When O on C's site near the interface of nitrided SiO2 on the polar faces of 4H-SiC (4H-SiC (0001) Si-face/SiO₂ after nitridation, interface 1, 6.8 Å into the 4H-SiC) is calculated with HSE06 hybrid DFT (remark: one site in one model; this method missed its lab check), the transition level above valence band of 4H-SiC (+2/+1) is 1.97 eV and the transition level above valence band of 4H-SiC (+1/0) is 2.24 eV.